SiCl3CH3 adsorbed on Ni-terminated δ-Ni2Si(100) (axes b < a < c) by r2SCAN+rVV10//rev-vdW-DF2 (remark: the same calculation in rev-vdW-DF2 missed its lab check on binding energies) => adsorption free energy in the harmonic approximation at 200 °C and 10 Pa 0.01 eV, adsorption free energy in the harmonic approximation at 300 °C and 10 Pa 0.26 eV, adsorption free energy in the harmonic approximation at 400 °C and 10 Pa 0.51 eV